Q: What does r2SCAN+rVV10 give for Ce3Cs3PaSe8 (space group #166)?
A: The Vzz(Cs) is -11.2 ×10²¹ V/m², the asymmetry parameter of the electric field gradient at Cs is 0.40, the abs(CQ) for Cs is 0.931 MHz and the maximum cesium nuclear quadrupole resonance (NQR) frequency is 0.196 MHz.

Task: estimate the r2SCAN+rVV10 result for BiCs5H2 (space group #63).
Answer: Vzz(Bi) 24.6 ×10²¹ V/m², asymmetry parameter of the electric field gradient at Bi 0.78, abs(CQ) for Bi 251 MHz, maximum bismuth nuclear quadrupole resonance (NQR) frequency 39.6 MHz, Vzz(H) -0.035 ×10²¹ V/m² and asymmetry parameter of the electric field gradient at H 0.68

Q: What does r2SCAN+U give for KBe2CrF8 (space group R-3)?
A: The Vzz(K) is 2.89 ×10²¹ V/m², the asymmetry parameter of the electric field gradient at K is 0.00, the abs(CQ) for K is 4.21 MHz, the maximum potassium nuclear quadrupole resonance (NQR) frequency is 2.10 MHz, the Vzz(Be) is -0.44 ×10²¹ V/m² and the asymmetry parameter of the electric field gradient at Be is 0.00.

Q: What does DFT (r2SCAN) give for AcCaO6Re (space group #149)?
A: The Vzz(Ca) is 2.33 ×10²¹ V/m², the asymmetry parameter of the electric field gradient at Ca is 0.00, the abs(CQ) for Ca is 2.30 MHz, the maximum calcium nuclear quadrupole resonance (NQR) frequency is 0.492 MHz, the Vzz(Ac) is -6.43 ×10²¹ V/m² and the asymmetry parameter of the electric field gradient at Ac is 0.00.

Q: What does r2SCAN+rVV10 give for C18H20Ag2N4O6S2 (space group P-1)?
A: The Vzz(Ag) is 17.1 ×10²¹ V/m², the asymmetry parameter of the electric field gradient at Ag is 0.86, the Vzz(S) is 2.26 ×10²¹ V/m², the asymmetry parameter of the electric field gradient at S is 0.33, the abs(CQ) for S is 3.79 MHz and the maximum sulfur nuclear quadrupole resonance (NQR) frequency is 1.93 MHz.

Task: estimate the DFT (r2SCAN) result for Cd2Li3O6Pt (space group #12).
Answer: Vzz(Cd) 4.97 ×10²¹ V/m² and asymmetry parameter of the electric field gradient at Cd 0.23

Q: What does r2SCAN+rVV10 give for titanium(IV) selenide (space group #186)?
A: The Vzz(Ti) is -2.26 ×10²¹ V/m², the asymmetry parameter of the electric field gradient at Ti is 0.00, the abs(CQ) for Ti is 13.5 MHz and the maximum titanium nuclear quadrupole resonance (NQR) frequency is 2.90 MHz.

Q: What does DFT (r2SCAN) give for SrPd8P2 (space group C2/m)?
A: The Vzz(Sr) is -2.55 ×10²¹ V/m², the asymmetry parameter of the electric field gradient at Sr is 0.01, the abs(CQ) for Sr is 18.8 MHz, the maximum strontium nuclear quadrupole resonance (NQR) frequency is 3.13 MHz, the Vzz(P) is 2.74 ×10²¹ V/m² and the asymmetry parameter of the electric field gradient at P is 0.93.

Task: estimate the DFT (r2SCAN) result for Ba2O4Tc (space group #139).
Answer: Vzz(Ba) -1.36 ×10²¹ V/m², asymmetry parameter of the electric field gradient at Ba 0.03, abs(CQ) for Ba 7.76 MHz, maximum barium nuclear quadrupole resonance (NQR) frequency 3.88 MHz, Vzz(Tc) -5.08 ×10²¹ V/m² and asymmetry parameter of the electric field gradient at Tc 0.00

Q: What does DFT (r2SCAN) give for AuCuTi2 (space group #99)?
A: The Vzz(Cu) is -2.78 ×10²¹ V/m², the asymmetry parameter of the electric field gradient at Cu is 0.00, the abs(CQ) for Cu is 14.8 MHz and the maximum copper nuclear quadrupole resonance (NQR) frequency is 7.38 MHz.

Q: What does r2SCAN+rVV10 give for La4P2Sn (space group #122)?
A: The Vzz(P) is 3.33 ×10²¹ V/m² and the asymmetry parameter of the electric field gradient at P is 0.14.

Task: estimate the DFT (r2SCAN) result for CaPd2Y2 (space group #127).
Answer: Vzz(Ca) 2.06 ×10²¹ V/m², asymmetry parameter of the electric field gradient at Ca 0.00, abs(CQ) for Ca 2.03 MHz, maximum calcium nuclear quadrupole resonance (NQR) frequency 0.436 MHz, Vzz(Y) 5.16 ×10²¹ V/m² and asymmetry parameter of the electric field gradient at Y 0.07

Task: estimate the DFT (r2SCAN) result for Ir5Ta4Zn (space group #123).
Answer: Vzz(Zn) 0.09 ×10²¹ V/m², asymmetry parameter of the electric field gradient at Zn 0.00, abs(CQ) for Zn 0.251 MHz and maximum zinc nuclear quadrupole resonance (NQR) frequency 0.075 MHz

Task: estimate the r2SCAN+rVV10 result for Sr2CdP2 (space group Cmc21).
Answer: Vzz(Cd) 5.70 ×10²¹ V/m² and asymmetry parameter of the electric field gradient at Cd 0.91

Q: What does DFT (r2SCAN) give for BiMg7 (space group #225)?
A: The Vzz(Bi) is 0.00 ×10²¹ V/m².

Q: What does r2SCAN+U give for Cl6GaTlU (space group #163)?
A: The Vzz(Tl) is 2.15 ×10²¹ V/m², the asymmetry parameter of the electric field gradient at Tl is 0.00, the Vzz(Ga) is 0.73 ×10²¹ V/m², the asymmetry parameter of the electric field gradient at Ga is 0.00, the abs(CQ) for Ga is 3.04 MHz and the maximum gallium nuclear quadrupole resonance (NQR) frequency is 1.52 MHz.